| crystal | system | method | remark | result |
|---|---|---|---|---|
| silanol-terminated SiO<sub>2</sub>(101) in the α-cristobalite structure, α<sub>OH</sub> = 4.9 OH/nm² (single silanols only) | reaction O-H* + SiH2(NEt2)2 → O-SiH2(NEt2)* + HNEt2 (first ligand exchange), slab model with a 1.63 nm² lateral cell | ωB97M-V//r²SCAN+rVV10 with a CCSD(T) cluster correction | r2SCAN+rVV10 missed its lab check on barriers | activation barrier relative to the adsorbed state 0.28 eV; apparent barrier referenced to separated reactants -0.76 eV; ΔE‡_rev (adsorbed products) 0.72 eV; max(E<sub>j</sub> − E<sub>i</sub>) over all states i and later states j of the reaction path, including the desorbed state 0.45 eV |
| OH/H-terminated Si(100)-(2×1), one of each per dimer, with all OH groups on the same side of the dimer row | reaction O-H* + O-SiH2Cl* → (O)2SiH2* + HCl (later ligand exchange; following O-H* + SiH2Cl2 → O-SiH2Cl* + HCl; the grafted Si is bonded to one O of the surface), slab model with a 1.18 nm² lateral cell | rev-vdW-DF2//r²SCAN+rVV10 | r2SCAN+rVV10 missed its lab check on barriers | activation barrier 1.06 eV; ΔE‡_rev (adsorbed products) 0.82 eV |